DFT results

Compound; Space group; Method; Remark; Result
Sr2CaBN3; P4/mmm; r²SCAN + SOC; -; undoped Seebeck coefficient at 600 K in the density-of-states scattering model -1001 μV/K
ordered Sr0.8Ca0.2Te; I4/mmm; HSE06 + SOC; -; undoped Seebeck coefficient at 900 K in the density-of-states scattering model -249 μV/K
IrSbSe4; C2/m; r²SCAN + SOC; The undoped crystal's own electrons and holes change the coefficient by 10 μV/K or more up to 10¹⁸ per cm³ at 600 K and up to 10¹⁹ at 900 K, and the second set's often at heavier doping and lower temperature too. Those values hang on the gap, and on giving electrons and holes the same relaxation time. r2SCAN usually makes a gap too narrow. HSE06 gives these bands a gap of 0.95 eV; undoped Seebeck coefficient at 300 K in the density-of-states scattering model -16 μV/K
NaP15; P-1; HSE06 + SOC; -; undoped Seebeck coefficient at 900 K in the density-of-states scattering model -878 μV/K
ordered Sn0.5Ge0.5Te; R3m; HSE06 + SOC; -; undoped Seebeck coefficient at 300 K in the density-of-states scattering model -2 μV/K
ordered Ga0.2Al0.8Sb; Imm2; r²SCAN + SOC; The undoped crystal's own electrons and holes change the coefficient by 10 μV/K or more up to 10¹⁸ per cm³ at 900 K, and the second set's often at heavier doping and lower temperature too. Those values hang on the gap, and on giving electrons and holes the same relaxation time. r2SCAN usually makes a gap too narrow. HSE06 gives these bands a gap of 1.38 eV; undoped Seebeck coefficient at 600 K in the density-of-states scattering model 92 μV/K
Sc2GeS4; Pnma; r²SCAN + SOC; -; undoped Seebeck coefficient at 600 K in the density-of-states scattering model 690 μV/K
YCuOS; P4/nmm; r²SCAN + SOC; -; undoped Seebeck coefficient at 900 K in the density-of-states scattering model -1063 μV/K
rhombohedral Sb2Te3; R-3m; HSE06 + SOC; -; "undoped Seebeck coefficient at 600 K in the density-of-states scattering model -8 μV/K; undoped Seebeck coefficient at 900 K in the density-of-states scattering model -15 μV/K"